PBE0-D3(BJ)//ωB97X-D3(BJ) gives CHCHO⁻ formation by electron attachment to gas-phase CH₂CHO with loss of a neutral hydrogen atom (parent molecule: vinoxy radical) (remark: not checked against measurements) a thermochemical onset at 0 K of 2.87 eV.
PBEsol on HSE06 geometries gives the Va(Si)-P(Si) associate in zinc blende SiGe (an ordered alloy, charge 0, spin 1/2, about C1 symmetry, nucleus: Ge with 1 P at 2.44 Å and 2 Si at 2.48 to 2.49 Å, 3.48 Å from the atom with the most spin) (remark: the ground state is unsure) a ∫(ρ↑ − ρ↓) dV over the atom's Voronoi cell of 0.027 electrons.
optB88-vdW//rev-vdW-DF2 predicts that the surface reaction Al(CH₃)Br_ads → AlBr_ads + CH₃_ads over W(110) (remark: the same calculation in rev-vdW-DF2 missed its lab check; a bond is so stretched that an adsorbate may be little more than its pieces; the barrier may be far too high, as the path may not begin at the reactant's lowest pose; no saddle, as the path falls straight to the products) has an activation energy along the proposed path, from the adsorbed reactant of 0.44 eV.
RPBE + transition-state theory with a kT/h prefactor gives an N dangling bond (backed by two Si and one Ga) near the interface of Si3N4 on the polar faces of GaN (1.5 Å into the amorphous Si3N4 from interface 1, the Ga face, (0001), of GaN against Si3N4, total charge 0, reaction: N• + H2 → N-H + H) (remark: one path at one site in one model; the released atom ends up bonded, not free; not checked against measurements) a log10 of the ZPE-corrected reverse rate constant in s⁻¹ at 125 °C of -7.2 and a log10 of the ZPE-corrected reverse rate constant in s⁻¹ at 400 °C of 1.2.
HSE06-D3//r²SCAN+rVV10 predicts that AlCl₃ adsorbed on the clean GaSb(110) surface (molecular adsorption, coverage 0.63 nm⁻²) (remark: the same calculation in r2SCAN+rVV10 missed its lab check; counts from the monomer, though the vapour can be largely dimers) has an energy of adsorption, negative when adsorption is favorable of -2.11 eV.
scalar-relativistic r²SCAN predicts that an isolated pair of neutral In and Te atoms (lowest electronic state found, head-on collision, by centre-of-mass energy) (remark: not checked against measurements) has a minimum internuclear distance at a collision energy of 1 eV of 2.019 angstrom, a minimum internuclear distance at a collision energy of 3 eV of 1.931 angstrom, a minimum internuclear distance at a collision energy of 10 eV of 1.753 angstrom, a minimum internuclear distance at a collision energy of 30 eV of 1.521 angstrom, a minimum internuclear distance at a collision energy of 100 eV of 1.241 angstrom and a minimum internuclear distance at a collision energy of 300 eV of 0.995 angstrom.
DFT (r2SCAN) gives the Fᵢ defect in Ru (space group P6₃/mmc) a ΔV_rel, 216-site supercell of 14.1 Å³, a separation between the defect atom and its nearest Ru neighbour of 1.94 angstrom and a Bader charge of the F defect atom of -0.70 e.
rev-vdW-DF2 predicts that the decomposition of chemisorbed or physisorbed CH₃NCH₂ to surface-bound CH₃NCH and H on N/Ti-terminated TiN(100) (remark: not checked against measurements) has a reaction energy at infinite separation of the adsorbed species of 0.70 eV.
r²SCAN+rVV10 predicts that single Au atom on unsupported 1H-phase MoSe₂ monolayer with a Mo vacancy and three of the Se atoms bonded to it also missing, cut from the upper face (at the highest point of the minimum-energy path through the sheet) has an E_def(sheet) of 0.76 eV.
DFT (r2SCAN) gives one impact of a neutral 56 eV Ar atom on (0001) surface of graphite (incident along the normal, aimed at a point 0.1 Å from the highest C atom, on a line that passes 0.10 Å from C at the top and 1.36 Å from C at the top, slab at 0 K, at the moment of the greatest force on the projectile) (remark: not checked against measurements; one trajectory, not a mean) a potential energy V (zero for the slab at rest with the projectile far away) of 24.08 eV.
PBE0-D3(BJ) predicts that the gas-phase reaction Ti(OMe)4 + NH3 → Ti(NH2)(OMe)3 + MeOH (remark: not checked against measurements) has a reaction enthalpy ΔHr at T = 298 K of 65.1 kJ mol⁻¹ and a ΔS(298 K, 1 bar) for the reaction of 17 J/(mol K).
ωB97X-D3(BJ) predicts that gaseous MnI(CO)3⁺ (sextet, cation of: tricarbonyliodomanganese) has a r(Mn-I) of 2.473 angstrom, a Mn–C interatomic distance (central atom to ligand) of 2.294 angstrom, a smallest angle between two Mn–C bonds at the same Mn atom of 108 degrees, a widest angle at manganese between two Mn–C bonds of 109 degrees, a smallest C–Mn–I valence angle of 110 degrees and a largest angle subtended at Mn by C and I of 111 degrees.
CCSD(T)//ωB97X-D3(BJ) gives the gas-phase dissociation GeH3Me → GeH2Me + H (remark: not checked against measurements) a bond dissociation energy at 0 K of 3.63 eV.
transition-state theory on r²SCAN+rVV10 gives the reaction WF6 → WF5* + F* at a full inhibitor layer of bis(dimethylamino)dimethylsilane (bound by SiMe2(NMe2)2 + H* → SiC4H12N* + C2H7N; 1.8 per nm²) on amorphous Al2O3 with 7.2 OH per nm² (1.11 nm² cell, gas at 10 Pa) (remark: not checked against measurements; a product has no bond to the surface, and might desorb; a surface atom is drawn up, over an unknown barrier; from a constrained structure, not a true saddle; one patch of a glass that a learned potential made; other bonds change too; the slab has a lower form; the top may be a constrained point on the way into the layer; with estimated vibrations) a log₁₀ of the net reaction rate per surface site (s⁻¹) at 250 °C, side reactions ignored of 0.6, a log₁₀ of the net reaction rate per surface site (s⁻¹) at 400 °C, side reactions ignored of 0.5 and a log₁₀ of the net reaction rate per surface site (s⁻¹) at 550 °C, side reactions ignored of 0.0.
HSE06 on r²SCAN geometries predicts that an O atom (bonded to 3 In and 1 Zn; 2.90 Å from the defect) at interstitial H (charge -1; as H on metal; nearest metals Zn at 1.7 Å, In at 2.0 Å, Zn at 2.7 Å, In at 2.8 Å and In at 3.2 Å) in amorphous InZnO_x (In/Zn = 2/1) (remark: such values missed their lab check; a learned potential made the glass; usually not the lowest form at this charge; the sign means little, as η is near 1) has a ¹⁷O quadrupole coupling constant (C_Q) of -2.03 MHz.
RPBE on rescaled r²SCAN geometries predicts that a free-standing 3.11 nm thick (111) film of Ir (space group Fm-3m) (14 atomic layers, with 7.8 H atoms/nm² adsorbed in an ordered layer on the top face) (remark: not checked against measurements) has an adsorption energy per H atom relative to ½ H₂ (negative = bound, no ZPE) of -0.34 eV.
r²SCAN-D4//ωB97X-D3(BJ) predicts that an intermediate complex in the gas-phase protolytic reaction between TiI₄ and N₂H₄ forming Ti(NH₂NH)I₃ and HI (singlet spin state, no reacting bonds other than H–N (old) and Ti–N (new)) (remark: not checked against measurements) has an enthalpy relative to the separated reactants at 298 K of -34.9 kJ mol⁻¹.
hybrid DFT (HSE06) gives near-interfacial V_O in an amorphous Al₂O₃/In₃GaZn₂O₈ bilayer, both layers amorphous (at a depth of 0.1 Å in amorphous In₃GaZn₂O₈ from interface 1, with 1 Al, 1 Ga and 1 In nearest neighbors, EF = E_VBM of a-In₃GaZn₂O₈, relative to molecular O₂) (remark: one site in one model; a lower structure may be missing; not checked against measurements) a formation energy (q = +2) of -2.05 eV.
r²SCAN+rVV10 with PBEsol's Born charges and ε∞ predicts that a rutile TiO₂ supercell (8 formula units) containing 1 oxygen vacancy and 2 La substituting for Ti (most stable configuration found, (101)-oriented film coherently strained on MoO₂, P1 symmetry, axes of the ideal rutile cell, monodomain, 0 K, fixed strain) (remark: this method missed its lab check; the rutile cell is probably only metastable; the rutile cell is partly reconstructed; for one orientation of the dopants; undoped rutile TiO2 comes out much too soft) has an out-of-plane differential permittivity averaged over fields from −1 to +1 MV/cm of 30.6, a field-induced polarization perpendicular to the film at 1 MV/cm of 2.62 μC/cm² and an out-of-plane Wst at 1 MV/cm of 1.31 J/cm³.
HSE06 ΔSCF on r²SCAN+rVV10 geometries predicts that a surface O atom (bonded to Si, and to O of the adsorbate; 2.5 Å below the adsorbate-free surface's top heavy atom) beside adsorbed atomic O on α-cristobalite SiO2(101) with 4.9 F per nm² (coverage 0.61 per nm²) (remark: its lab check passed, but had no case like this; a bond of the surface opens; less sure, as electrons probably drifted into a level that the hole pulls down) has an EB(O 1s) (adsorbate-free surface E_vac = 0, calibrated to one experimental line) of 540.41 eV and an O 1s core-level shift with respect to the substrate line of 1.44 eV.
r²SCAN on r²SCAN+rVV10 geometries predicts that a C atom (in C6H6N; bonded to H and 2 C; one of 5 alike) of the adsorbed product of the step OH* + aniline → NHPh* + H2O on hydroxylated wurtzite ZnO(0001), with 5.6 bridging OH per nm² (coverage 0.92 per nm²) (remark: the slab has an unscreened polarization field; the product may have lower forms) has a Bader charge on C in the ground state of -0.05 e, a QTAIM charge of C in the presence of the core hole, including the hole's charge of -1.25 e, an adsorbate Bader electron gain in the core-hole state (overstates charge transfer) of 0.16 and a range (max − min) of C 1s shifts over like atoms in the initial-state approximation of 0.41 eV.
DFT (LDA) predicts that Ruddlesden-Popper Sr3Ti2O7 ((001) film at -0.5% biaxial strain, space group I4/mmm) (remark: not checked against measurements) has an energy cost of straining the stress-free cell of 7.5 meV per formula unit and an avg. in-plane stress (tensile +, compressive −) of -1.8 GPa.
transition-state theory with Eckart tunneling on ωB97M-V//ωB97X-D3(BJ) predicts that the vapor-phase ligand metathesis of GaF₃ with SiH₂Cl₂ giving GaClF₂ and SiH₂ClF (remark: not checked against measurements; overstated, as the saddle lies below the reactants) has a log10 k_HPL at 100 °C (k in cm³/molecule/s) of -10.1, a log10 k_HPL at 200 °C (k in cm³/molecule/s) of -10.9, a log10 k_HPL at 300 °C (k in cm³/molecule/s) of -11.4 and a log10 k_HPL at 400 °C (k in cm³/molecule/s) of -11.8.
DFT-PBEsol gives Y,Nb co-doped antipolar orthorhombic Pbca ZrO₂ with 6.25% Y and 6.25% Nb on the cation sites (film constrained in plane to the (001) net of the polar phase, biaxially strained by -2%, own lowest-energy orientation, alloy modeled by one Zr₂₈Y₂Nb₂O₆₄ SQS) (remark: not checked against measurements) a total energy relative to the ferroelectric orthorhombic (Pca2_1) film of -37.4 meV per formula unit.
r²SCAN on r²SCAN+rVV10 geometries gives a surface Zn atom (bonded to 3 O, and to Cl of the adsorbate; 1.7 Å below the adsorbate-free surface's top heavy atom) beside intact adsorbed MoO2Cl2 on clean amorphous InGaZnO₄ (coverage = 0.86/nm2) (remark: one small patch, and a learned potential made the glass; partly dissociated, with a bond stretched by over 18%; at best metastable, as a reacted form is lower) a Bader charge on Zn in the ground state of 1.26 e and a QTAIM charge of Zn in the presence of the core hole, including the hole's charge of 1.84 e.
PBE0-D3(BJ)//ωB97X-D3(BJ) gives dissociative electron attachment to gas-phase GeH(OH) producing GeH⁻ and OH (remark: not checked against measurements) a thermochemical onset at 0 K of 2.94 eV.
r²SCAN on r²SCAN+rVV10 geometries predicts that one CH4 molecule in a-SiC:H (42 at.% H, Si₄₀C₄₄H₆₀) (diffusion bottleneck in a single cell, Si9C9 ring, centred 1.53 Å from the closest atom of the pristine glass, closest contact H···H at 1.67 Å) (remark: not checked against measurements; the glass is a bond-switching model) has an ETS − E_gas for permeation (TS: highest point of the easiest path through the glass, gas: free-gas reference state) of 2.81 eV and a diffusion barrier (highest point on the lowest-barrier path through the glass, relative to the lowest-energy site) of 2.90 eV.
ωB97M(2)//PBE0-D3(BJ) predicts that the gas-phase reaction SiMeCl3 + NH3 → SiCl3(NH2) + CH4 has a reaction enthalpy ΔHr at T = 298 K of -54.4 kJ mol⁻¹.
r²SCAN+rVV10 gives trisilylamine adsorbed on bare Co(0001) (molecular adsorption, coverage 1.19 nm⁻²) (remark: at best metastable, as a reacted form is lower in r2SCAN+rVV10) a surface preparation energy (distortion to the adsorption geometry) of 0.25 eV, an adsorbate contribution to the deformation energy of 3.95 eV, an adsorbate-surface interaction energy E_int at the adsorbed geometry of -8.47 eV and a non-local van der Waals contribution to the adsorption energy of -0.83 eV.
CCSD(T)//ωB97X-D3(BJ) gives dissociative electron attachment to gas-phase Cr(CO)₃ producing Cr(CO)₂⁻ and CO (remark: not checked against measurements; a ground state's spin is unsure) a thermochemical onset at 0 K of 0.59 eV.
B2GP-PLYP-D3(BJ)//ωB97X-D3(BJ) gives the gas-phase dissociative electron attachment e⁻ + Mo(CO)4(PH3) → Mo(CO)3(PH3)⁻ + CO (remark: not checked against measurements) a thermochemical onset at 0 K of 0.46 eV.
HSE06 ΔSCF on r²SCAN geometries predicts that the Fᵢ-Mg(Ga) associate in wurtzite GaN (charge -2, atom: N with 3 Ga at 1.87 to 1.94 Å and 1 Mg at 2.11 Å, 2.1 Å from the defect) (remark: such values missed their lab check) has a ΔEB(N 1s) relative to the perfect crystal of -1.84 eV.